Simulation summary

* gaseous P(OMe), name: methoxophosphorus: ωB97M-V//ωB97X-D3(BJ) (remark: the singlet is spin-contaminated, so the true gap is probably about twice this) singlet–triplet splitting ΔEST (singlet minus triplet, no ZPE) 0.28 eV
* gaseous Ta(NEt2), name: (diethylamido)tantalum: PBE0-D3(BJ)//ωB97X-D3(BJ) (remark: the singlet is spin-contaminated, so the true gap is probably about twice this) singlet–triplet splitting ΔEST (singlet minus triplet, no ZPE) 0.33 eV
* gaseous NiOCl⁻, triplet, anion of: chlorooxonickel: PBE0-D3(BJ)//ωB97X-D3(BJ) (remark: the singlet is spin-contaminated, so the true gap is probably about twice this) singlet–triplet splitting ΔEST (singlet minus triplet, no ZPE) 0.46 eV
* gaseous MoCpCl2⁻, triplet, anion of: dichloro(cyclopentadienyl)molybdenum: PBE0-D3(BJ)//ωB97X-D3(BJ) (remark: the singlet is spin-contaminated, so the true gap may differ much) singlet–triplet splitting ΔEST (singlet minus triplet, no ZPE) 0.33 eV
* gaseous MoCl2(OH)⁺, triplet, cation of: dichloro(hydroxo)molybdenum: PBE0-D3(BJ)//ωB97X-D3(BJ) (remark: the singlet is spin-contaminated, so the true gap is probably about twice this) singlet–triplet splitting ΔEST (singlet minus triplet, no ZPE) 0.29 eV
* gaseous Si(OH)⁻, triplet, anion of: hydroxosilicon: PBE0-D3(BJ)//ωB97X-D3(BJ) (remark: the singlet is spin-contaminated, so the true gap is probably about twice this) singlet–triplet splitting ΔEST (singlet minus triplet, no ZPE) 0.17 eV
* gaseous Ge(OH)⁻, triplet, anion of: hydroxogermanium: r2SCAN-D4//ωB97X-D3(BJ) (remark: the singlet is spin-contaminated, so the true gap is probably about twice this) singlet–triplet splitting ΔEST (singlet minus triplet, no ZPE) 0.17 eV
* gaseous MoCp(NH2), name: amido(cyclopentadienyl)molybdenum: PBE0-D3(BJ)//ωB97X-D3(BJ) (remark: the singlet is spin-contaminated, so the true gap is probably about twice this) singlet–triplet splitting ΔEST (singlet minus triplet, no ZPE) 0.24 eV